DFT results

At the r2SCAN level, Pd$_{4}$La$_{2}$GeP$_{3}$ (P4mm) shows a La 5d electron count per atom (filled states) of 2.1, a lanthanum 5d band centre (filled states only, Fermi level at zero) of -3.06 eV, a La 4f electron count per atom (filled states) of 0.2, a lanthanum 4f band centre (filled states only, Fermi level at zero) of -2.22 eV, a Pd 4d electron count per atom (filled states) of 9.2 and a palladium 4d band centre (filled states only, Fermi level at zero) of -3.49 eV.
According to r2SCAN, Mn2Ni (Pnma) has a Mn 3d electron count per atom (filled states) of 5.6, a manganese 3d band centre (filled states only, Fermi level at zero) of -3.17 eV, a Ni 3d electron count per atom (filled states) of 8.9 and a nickel 3d band centre (filled states only, Fermi level at zero) of -2.12 eV.
According to r2SCAN+rVV10, Au$_{3}$Rb$_{2}$FrSb$_{2}$ (R-3m) has a Sb 5p electron count per atom (filled states) of 4.2 and a band center ε_5p − E$_{VBM}$ of occupied Sb states of -1.72 eV.
At the r2SCAN level, NiLaN$_{3}$ (C2/m) shows a N 2p electron count per atom (filled states) of 3.3 and a band center ε_2p − E$_{VBM}$ of occupied N states of -5.66 eV.